* amorphous Ga-Zn oxide (Ga:Zn = 5:1), O atom (neighbours Ga at 1.79 Å (which has 4 O), Ga at 1.88 Å (4 O), Ga at 1.91 Å (5 O)), defect-free, quenched sample 2: LAK ΔSCF on r2SCAN geometries (remark: not checked against measurements; a learned potential made the glass) O 1s core-level shift (CLS) from the mean O binding energy in the pristine film 0.82 eV
* baddeleyite (ZrO₂), defect pair of fluorine in an interstitial position and hydrogen in an interstitial position (Fᵢ–Hᵢ), charge 0, atom: O with 1 H at 0.97 Å, 3 Zr at 2.21 to 2.37 Å, 1 F at 2.27 Å and 2 O at 2.51 to 2.69 Å, 1.0 Å from the defect: r2SCAN ΔSCF (remark: such values missed their lab check) O 1s binding energy shift with respect to the corresponding site in the pristine bulk 1.87 eV, O 1s XPS chemical shift vs. the mean of all oxygen sites in the defect-free crystal 1.65 eV, initial-state contribution to the O 1s core-level shift relative to the same site in the perfect crystal 1.17 eV, screening contribution to the O 1s binding-energy shift with respect to the corresponding site in the pristine crystal 0.70 eV
* amorphous In-Ga-Zn-O (In:Ga:Zn = 2:1:1), O atom (neighbours Ga at 1.94 Å (which has 4 O), Zn at 2.06 Å (5 O), In at 2.07 Å (6 O), In at 2.23 Å (5 O)), defect-free, quenched sample 4: r2SCAN ΔSCF (remark: not checked against measurements; a learned potential made the glass) O 1s core-level shift (CLS) from the mean O binding energy in the pristine film 0.13 eV
* reduced-density amorphous InGaZnO₄ (ρ = 5.24 g cm⁻³), O atom (neighbours Ga at 1.85 Å (which has 4 O), Ga at 1.91 Å (5 O), Ga at 1.92 Å (4 O)), defect-free, quenched sample 2: r2SCAN ΔSCF (remark: not checked against measurements; a learned potential made the glass) O 1s core-level shift (CLS) from the mean O binding energy in the pristine film 0.70 eV
* Si(100)-(2×1) with two H atoms per dimer, one at each end, O atom (in C5H3F6O2; bonded to H and C; donating an H bond to O) of reacted hexafluoroacetylacetone (enol) (turned into C5H3F6O2 (with H from the slab, on Si)), coverage 0.85 per nm²: HSE06 ΔSCF on r2SCAN+rVV10 geometries (remark: not checked against measurements; other products may be lower) core-level O 1s binding-energy shift (relative to O bonded to H and C in gaseous Hhfac) -2.33 eV
* amorphous In-Zn oxide (In:Zn = 1:2), O atom (of a hydroxyl; neighbours In at 2.24 Å (which has 6 O), In at 2.26 Å (6 O), In at 2.28 Å (3 O); H at 1.005 Å; 1.0 Å from the defect) at interstitial H (charge -1; as a hydroxyl; nearest metals In at 2.6 Å, Zn at 2.7 Å, In at 2.8 Å, Zn at 2.8 Å and Zn at 2.9 Å): LAK ΔSCF on r2SCAN geometries (remark: a learned potential made the glass; metals trap two of the electrons, and in HSE06 such forms are almost never as stable as charge +1; includes a lasting rearrangement of the glass; without the cell's charged background, about 0.2 eV higher per unit of positive charge) O 1s core-level shift (CLS) from the mean O binding energy in the pristine film 0.88 eV
* Si(001)–SiO₂ interface model 3, O atom (bonded to 2 Si at 1.56 to 1.75 Å with an angle of 136°; 2.3 Å from the defect's centre; 3.1 Å into the amorphous SiO2 from the interface) at interstitial H (charge -1; 4.5 Å into the amorphous SiO2 from the interface) in a stack: HSE06 ΔSCF (remark: atoms' shifts narrowly missed their lab check; one small model of the interface) EB(O 1s, with defect) − EB(O 1s, same atom without defect) -2.72 eV
* a-In-Ga-O (cation ratio In:Ga = 1:5), O atom (neighbours Ga at 1.82 Å (which has 4 O), Ga at 1.88 Å (4 O), Ga at 2.04 Å (4 O); 2.3 Å from the defect) at an O vacancy (charge 0; the missing O was bonded to 3 Ga; nearest metals Ga at 1.5 Å, Ga at 1.6 Å, Ga at 2.2 Å, Ga at 3.5 Å and Ga at 3.9 Å): r2SCAN ΔSCF (remark: not checked against measurements; a learned potential made the glass) O 1s core-level shift (CLS) from the mean O binding energy in the pristine film 0.05 eV
* a-SiO₂ with OH coverage of 4.1 nm⁻², O atom (in C8H11O2Si; bonded to C and Si; accepting an H bond from O) of the adsorbed product of the step O-H* + SiPh(OMe)3 → O-SiPh(OMe)2* + MeOH, coverage 0.69 per nm²: PBEsol ΔSCF on r2SCAN+rVV10 geometries (remark: not checked against measurements; one small patch, and a learned potential made the glass; the surface is metastable, as it has a lower form; the product may have lower forms) core-level O 1s binding-energy shift (relative to O bonded to C and Si in gaseous SiPh(OMe)3) 0.54 eV
* amorphous HfO2 between Ti3AlC(001) electrodes, O atom (bonded to 3 Hf at 2.06 to 2.07 Å; 2.4 Å from the defect's centre; 3.9 Å into the amorphous HfO2 from the electrode's outer plane) at an O vacancy (1.8 Å into the amorphous HfO2 from the electrode's outer plane) in a stack: LAK ΔSCF on r2SCAN geometries (remark: atoms' shifts narrowly missed their lab check; one small model of the interface; the stack's own moments are left out) EB(O 1s, with defect) − EB(O 1s, same atom without defect) -0.10 eV
* (2×2)-O/Ru(0001) (0.25 ML, hcp hollow), O atom (bonded to 3 Ru of the surface) of reacted N2O (split into N2 (on Ru) and O (on Ru)), coverage 0.99 per nm²: RPBE ΔSCF on r2SCAN+rVV10 geometries (remark: not checked against measurements; other products may be lower) O 1s binding energy shift relative to O bonded to N in gas-phase N₂O (work function of the adsorbate-free surface added) -6.55 eV
* am-In₂O₃, O atom (neighbours In at 2.03 Å (which has 4 O), In at 2.09 Å (5 O), In at 2.17 Å (5 O); 3.52 Å from the defect) at interstitial H (charge -1; as H on metal; nearest metals In at 1.8 Å, In at 2.0 Å, In at 3.1 Å, In at 3.4 Å and In at 3.4 Å): r2SCAN ΔSCF (remark: not checked against measurements; a learned potential made the glass; usually not the lowest form at this charge; includes a lasting rearrangement of the glass; without the cell's charged background, about 0.2 eV higher per unit of positive charge) O 1s core-level shift (CLS) from the mean O binding energy in the pristine film -0.24 eV
* a-Al₂O₃ on a-InGaZnO₄, O atom (bonded to 1 Zn at 1.93 Å and 3 In at 2.15 to 2.21 Å; 2.5 Å from the defect's centre; 3.1 Å into the amorphous InGaZnO4 from the interface) at an O vacancy with added NH (charge 0; 1.2 Å into the amorphous InGaZnO4 from the interface) in a stack: r2SCAN ΔSCF on HSE06 geometries (remark: atoms' shifts narrowly missed their lab check; one small model of the interface) ΔBE(O 1s) vs. the interior mean of defect-free amorphous InGaZnO₄ -0.36 eV
* a-In-Zn-O (cation ratio In:Zn = 5:1), O atom (neighbours In at 2.15 Å (which has 5 O), In at 2.19 Å (5 O), In at 2.23 Å (5 O), In at 2.62 Å (5 O); 1.94 Å from the defect) at an O vacancy (charge 0; the missing O was bonded to 4 In; nearest metals In at 2.0 Å, In at 2.1 Å, In at 2.3 Å, In at 2.4 Å and In at 3.5 Å): LAK ΔSCF on r2SCAN geometries (remark: not checked against measurements; a learned potential made the glass; it may ionize in a larger cell) O 1s core-level shift (CLS) from the mean O binding energy in the pristine film 0.16 eV
* bare Rh(111) surface, O atom (bonded to H and C) of intact adsorbed HCOOH, coverage 1.01 per nm²: PBEsol ΔSCF on r2SCAN+rVV10 geometries (remark: not checked against measurements; at best metastable, as a reacted form is lower) XPS chemical shift of O 1s vs. O bonded to H and C in the free HCOOH molecule, corrected by adding the adsorbate-free surface's work function -2.38 eV
* (2×2) phase of fcc-site O on Ir(111) at 1/4 ML coverage, O atom (bonded to C) of intact adsorbed CO, coverage 0.98 per nm²: r2SCAN ΔSCF on r2SCAN+rVV10 geometries (remark: not checked against measurements) O 1s binding energy shift relative to O bonded to C in gas-phase CO (work function of the adsorbate-free surface added) -4.83 eV, O 1s CLS in the initial-state approximation, relative to O bonded to C in gas-phase CO, after addition of the adsorbate-free slab's work function -0.18 eV, O 1s BE shift due to final-state effects, referenced to O bound to C in CO vapor (WF of the adsorbate-free surface added to the BE) -4.65 eV
* HfO₂ on (001)-oriented Si, O atom (bonded to 1 H at 0.96 Å and 3 Hf at 2.13 to 2.64 Å; bonded to the added H; 2.9 Å into the amorphous HfO2 from the interface) at interstitial H (charge +1; 2.2 Å into the amorphous HfO2 from the interface) in a stack: HSE06 ΔSCF (remark: atoms' shifts narrowly missed their lab check; one small model of the interface) ΔBE(O 1s) vs. the interior mean of defect-free amorphous HfO₂ 1.78 eV
* monoclinic HfO₂(010) slab contacted on both sides by TiN(001), with a surplus of 3.7 O atoms nm⁻², O atom (bonded to 1 Ti at 1.92 Å and 3 Hf at 2.19 to 2.43 Å; bonded to the added Ti; 4.2 Å into the monoclinic HfO2(010) from the electrode's outer plane) at Ti on Hf's site (3.2 Å into the monoclinic HfO2(010) from the electrode's outer plane) in a stack: PBEsol ΔSCF on r2SCAN geometries (remark: atoms' shifts narrowly missed their lab check; one small model of the interface; the shift's zero is unsure by a few tenths of an eV) O 1s core-level shift relative to the mean binding energy 3 to 5.5 Å from the metal in defect-free monoclinic HfO₂(010) 0.30 eV, O 1s ΔBE, initial-state part (ref. mean line 3–5.5 Å from the metal in defect-free m-HfO₂(010)) 0.64 eV, final-state binding-energy shift ΔE_final of O 1s w.r.t. the site average in pristine m-HfO₂(010) at a distance of 3 to 5.5 Å from the metal -0.34 eV
* amorphous In-Ga-Zn-O (In:Ga:Zn = 10:1:1), O atom (neighbours In at 2.10 Å (which has 5 O), In at 2.10 Å (5 O), In at 2.19 Å (6 O)), defect-free, quenched sample 2: r2SCAN ΔSCF (remark: not checked against measurements; a learned potential made the glass) O 1s core-level shift (CLS) from the mean O binding energy in the pristine film -0.26 eV
* monoclinic Ga₂O₃, defect pair of a carbon-on-oxygen substitution and a missing oxygen atom (C_O–v_O), charge +2, on the O site with 4 Ga at 1.87 to 2.08 Å and the O site with 3 Ga at 1.84 to 1.94 Å, atom: O with 1 C at 1.57 Å and 2 Ga at 1.94 to 1.96 Å, 1.6 Å from the defect: HSE06 ΔSCF on r2SCAN geometries (remark: such values missed their lab check) O 1s binding energy shift with respect to the corresponding site in the pristine bulk 2.41 eV, O 1s XPS chemical shift vs. the mean of all oxygen sites in the defect-free crystal 2.54 eV
* α-Al₂O₃, defect pair of a native oxygen interstitial and a native oxygen interstitial (Oᵢ–Oᵢ), charge 0, atom: O with 4 Al at 1.80 to 2.12 Å and 1 O at 2.19 Å, 2.5 Å from the defect: HSE06 ΔSCF on r2SCAN geometries (remark: such values missed their lab check) O 1s core-level binding energy shift from the defect-free crystal -0.58 eV
* rutile GeO2 in P42/mnm, Al on Ge's site, charge -1, atom: O with 2 Ge at 1.85 to 1.86 Å and 1 Al at 1.88 Å, 1.9 Å from the defect: HSE06 ΔSCF on r2SCAN geometries (remark: such values missed their lab check) O 1s core-level binding energy shift from the defect-free crystal -0.73 eV
* TiN(001)/amorphous ZrO₂/TiN(001), O atom (bonded to 4 Zr at 2.05 to 2.50 Å; 4.4 Å into the amorphous ZrO2 from the electrode's outer plane) in a stack: LAK ΔSCF on r2SCAN geometries (remark: atoms' shifts narrowly missed their lab check; one small model of the interface; the stack has a lower, rebuilt form; the shift's zero is unsure by a few tenths of an eV) O 1s binding energy shift relative to the average in amorphous ZrO₂ at 3 to 5.5 Å from the metal -0.34 eV
* interface model of orthorhombic HfO₂(100) on a-SiO₂, O atom (bonded to 2 Si at 1.58 to 1.82 Å with an angle of 89°; 2.4 Å from the defect's centre; 2.3 Å into the amorphous SiO2 from the interface) at interstitial O (charge -2; 4.1 Å into the amorphous SiO2 from the interface) in a stack: r2SCAN ΔSCF on HSE06 geometries (remark: atoms' shifts narrowly missed their lab check; one small model of the interface; atoms move off their sites; includes this model's interface dipole; not converged with the cell's size) core-level O 1s binding-energy shift (relative to the mean line inside the orthorhombic HfO2 without the defect) -1.18 eV